C$_{8}$H$_{10}$N$_{8}$O$_{2}$ (P2$_{1}$/c) | r²SCAN+SOC | VB spin splitting 0.00 meV | valence-band spin-splitting strength α$_{v}$ 0.00 eV Å | spin splitting Δ$_{CB}$ 0.00 meV | CB spin-splitting coefficient α 0.00 eV Å
Al3 Ga2 O8 (C2/m) | r2SCAN | ħω_p 1.24 eV | root-mean-square Fermi velocity 1.56 ×10⁵ m/s | ρλ 55.2 ×10⁻¹⁶ Ω m² | smallest principal plasma frequency 0.82 eV | Drude plasma energy (maximum over directions) 1.72 eV | ρλ along the most favorable axis 31.7 ×10⁻¹⁶ Ω m²
Cs3YBi2S6 (C2/m) | r²SCAN+SOC | VB spin splitting 0.00 meV | valence-band spin-splitting strength α$_{v}$ 0.00 eV Å | spin splitting Δ$_{CB}$ 0.00 meV | CB spin-splitting coefficient α 0.00 eV Å
Ir1 Ni3 Sc2 Si4 (P-4m2) | r2SCAN | compression modulus 174 GPa
CaCu4As2 (R-3m) | r2SCAN | unscreened Drude plasma energy 3.19 eV | lowest unscreened intraband plasma energy over electric-field directions 2.95 eV | lowest plasmon energy ħω_pl 15.07 eV | solar absorptance α$_{s}$ (opaque) 55 % | daylight transmittance of a 10 nm film 23 % | width of the hyperbolic region 0.00 eV
Ag2 Ge1 Sr2 (C2/m) | r2SCAN | colour parameter L* 78 | CIE a* -3 | color parameter b* 8 | chroma in the CIE L*a*b* colour space 8
Au4 Cu15 Ge1 (P4/mmm) | r2SCAN | colour parameter L* 85 | CIE a* 1 | color parameter b* 8 | chroma in the CIE L*a*b* colour space 8
ScHf2 (C2/c) | r2SCAN | wavelength of the reflectance dip 660 nm | minimum reflectance of the dip 48 %
beta-MnNi | r2SCAN | elastic shear modulus 69.7 GPa | Young's modulus E 181 GPa | Poisson ratio (ν) 0.30 | calculated density 7.57 g/cc | bulk modulus 151 GPa | universal anisotropy index (5G_V/G$_{R}$ + K$_{V}$/K$_{R}$ − 6) 3.1
Cd1 Cl8 Co2 Cs1 (P-1) | r²SCAN+U+rVV10 | distance to the convex hull 78 meV atom⁻¹ | calculated density 3.43 g/cc
As2 Ca1 H1 K3 O8 (C2/m) | r2SCAN | average Bader charge of K 0.87 e | average Bader charge of Ca 1.65 e | average Bader charge of H 0.63 e | average Bader charge of As 2.80 e | average Bader charge of O -1.31 e
Mn1 Pt6 Rh1 (P4/mmm) | r2SCAN | d ln M/d ln V 0.85 | bulk modulus 242 GPa
Ag1 Ba1 Ga2 Si1 (Imm2) | r2SCAN | ħω_p 4.07 eV | root-mean-square Fermi velocity 6.98 ×10⁵ m/s | ρλ 21.5 ×10⁻¹⁶ Ω m² | smallest principal plasma frequency 3.29 eV | Drude plasma energy (maximum over directions) 4.68 eV | ρλ along the most favorable axis 16.3 ×10⁻¹⁶ Ω m²
Mn1 O24 P6 W3 (R3) | r²SCAN+U | theoretical direct gap E$_{g}$^dir 0.83 eV | theoretical band gap with SOC 0.75 eV
CsTlAg2Br4 (I222) | r²SCAN+SOC | VB spin splitting 0.00 meV | valence-band spin-splitting strength α$_{v}$ 0.08 eV Å | spin splitting Δ$_{CB}$ 0.00 meV | CB spin-splitting coefficient α 0.05 eV Å
ordered Hf$_{0.5}$Ti$_{0.5}$Ge$_{2}$ (Amm2) | r2SCAN | total DOS at the Fermi energy calculated with SOC 0.27 per eV per atom
Br1 F3 Hg2 (C2/m) | r²SCAN+rVV10 | mean atomic volume 17.7 A^3/atom
C$_{12}$H$_{19}$CuN$_{5}$O$_{2}$S (P-1) | r²SCAN+rVV10 | theoretical E$_{g}$ 1.38 eV
Mn1 Pt5 Si1 (P4/mmm) | r2SCAN | maximum ρλ over the transport axes 12.0 ×10⁻¹⁶ Ω m² | current spin polarization 25 %
Ba3NbP3O (Pnma) | r²SCAN+SOC | VB spin splitting 0.00 meV | valence-band spin-splitting strength α$_{v}$ 0.00 eV Å | spin splitting Δ$_{CB}$ 0.00 meV | CB spin-splitting coefficient α 0.00 eV Å
Mo1 O8 Tl1 W2 (P-3m1) | r²SCAN+U | average Bader charge of Tl 0.87 e | average Bader charge of W 3.01 e | average Bader charge of Mo 2.17 e | average Bader charge of O -1.13 e
Br6 Cd2 Na1 Rb1 (R3) | r²SCAN+rVV10 | ΔE(VB1–VB2) 0.00 eV
Li1 Nb1 Rb2 S4 (P-1) | r²SCAN+rVV10 | m$_{e}$* 2.70 m₀
mangangordonite (MnAl$_{2}$(PO$_{4}$)$_{2}$(OH)$_{2}$·8H$_{2}$O) | r²SCAN+U | electron density-of-states effective mass 0.32 m₀ | effective density of states at the conduction band edge at 300 K 4.6e+18 cm^-3 | separation between the lowest conduction band and the next one of the same spin 1.68 eV | spin splitting between the conduction band edges 0.11 eV | hole density-of-states effective mass 15 m₀ | effective density of states in the valence band at 300 K 1.4e+21 cm^-3